We ran DFT (PBEsol) on PuBr3 (P63/m) and found that its average volume per atom is 28.1 Å^3/atom.